[r²SCAN] rock-salt TiN (space group Fm-3m), (001) surface, 6.3 Å film: DOS within ~0.2 eV of EF = 0.386 states/eV per atom
[r²SCAN] MoWGeSi3 (space group Amm2, #38), (010) face, d_slab = 6.9 Å: DOS within ~0.2 eV of EF = 0.598 states/eV per atom
[RPBE] In2Ni (space group I4/mcm, #140), (101) face, d_slab = 10.5 Å (remark: doubtful): DOS within ~0.2 eV of EF = 0.604 states/eV per atom
[PBEsol] CoNi (space group R-3m), (10-10) surface, 3.5 Å film: DOS within ~0.2 eV of EF = 1.388 states/eV per atom, degree of spin polarisation around EF = -76.74 %, maximum local spin moment = 1.873 μ_B
[PBE] TiAl2 (space group Cmcm): DOS within ~0.2 eV of EF = 0.710 states/eV per atom
[PBEsol] Pd2CaAs2 (space group I4/mmm, #139), (100) face, d_slab = 8.6 Å (remark: doubtful): DOS within ~0.2 eV of EF = 0.451 states/eV per atom
[r²SCAN] MoTaC2 (space group Imm2, #44), (100) face, d_slab = 8.8 Å: DOS within ~0.2 eV of EF = 0.502 states/eV per atom
[PBE] 1T-nickel ditelluride, (10-10) face, d_slab = 13.3 Å (remark: doubtful): DOS within ~0.2 eV of EF = 0.594 states/eV per atom